Calculated properties

crystal, symmetry, system, functional, result
NaCsGeCl6, "F-43m, No. 216", "ε_biax = +1.6% in the (110) plane, all other strains zero", CHGNet 0.3.0 (machine-learned potential), E_strain 0.648 meV atom⁻¹; average in-plane stress (tensile positive) 0.507 GPa
MnFe2Ni3, "P4/mmm, No. 123", -, PBEsol, density of states N(E) averaged over approximately E_F ± 0.2 eV 1.047 states/eV per atom; degree of spin polarisation around E_F 7.75 %; maximum atom-resolved spin moment 2.338 μ_B
AlW2VO8, P2/c, -, r2SCAN, total magnetic moment per atom 0.00 Bohr magnetons per atom
PbWSe4, "P2/m, No. 10", -, vdW-DF, density of states N(E) averaged over approximately E_F ± 0.2 eV 0.337 states/eV per atom
AlBN2, P-6m2, -, HSE06@PBE, theoretical E_gap 4.44 eV
Au3AgSb, "P2/m, No. 10", -, LDA, enthalpy of formation 0.12 eV atom⁻¹
W7Re, "C2/m, No. 12", -, r2SCAN+rVV10, density of states N(E) averaged over approximately E_F ± 0.2 eV 0.538 states/eV per atom
MgCdSe2, P3m1, +1.5% biaxial strain in the (11-20) plane, PBE, E_strain 2.474 meV atom⁻¹; average in-plane stress (tensile positive) 1.020 GPa
Nb3Cr2N5, "C2/m, No. 12", (100) in-plane biaxial strain of +2.4%, PBE, total magnetic moment per atom 0.51 Bohr magnetons per atom
MgZnO2, "P3m1, No. 156", "ε_biax = -2.25% in the (0001) plane, all other strains zero", WC, E_strain 13.88 meV atom⁻¹; average in-plane stress (tensile positive) -7.723 GPa
Nb2MnB2, "P4/mbm, No. 127", -, MACE-MPA-0 (machine-learned potential), C44 214.5 GPa; Poisson's ratio (Hill) 0.256; polycrystalline longitudinal elastic wave velocity v_l 8.088 km s⁻¹; polycrystalline transverse sound velocity 4.631 km s⁻¹; elastic Debye temperature θ_D 681.5 K
Ge2Sb2Se5, "Cm, No. 8", -, r2SCAN, mean atomic volume 26.7 Å³/atom
Ge2SnTiO6, "P4mm, No. 99", -, MACE-MPA-0 (machine-learned potential), mean atomic volume 13.9 Å³/atom
PtSSe, -, "two-dimensional structure, biaxially strained in plane by -1%", PBEsol, mean distance to the closest neighbouring atom 2.421 Å; vertical distance between the top and bottom atoms 2.568 Å; minimum first-shell distance around Pt 2.396 Å; longest Pt–neighbour distance in the first coordination sphere 2.470 Å
MoTe4Br, -, "two-dimensional structure, uniaxial strain ε_yy = +2%, y in-plane and ⊥ shortest lattice vector", r2SCAN, ionization potential (IP) 5.24 eV
CrNBr, "Cmmm, No. 65", under 6 GPa, PBE, density of states N(E) averaged over approximately E_F ± 0.2 eV 0.482 states/eV per atom; degree of spin polarisation around E_F 70.47 %